We ran r²SCAN on SSe2TeZn4 (space group #65) and found that its cell volume per atom is 19.3 A^3/atom.
We ran HSE on Nb4GaSi (space group I422) and found that its calculated bandgap is 0.00 eV.